Simulation summary

When a neutral missing platinum atom in IrO4Pt (P-3m1, no. 164) (24-atom cell, from the pure elements) is calculated with PBE (remark: doubtful: it includes the strain energy of another functional's geometry), the E_f is 3.52 eV.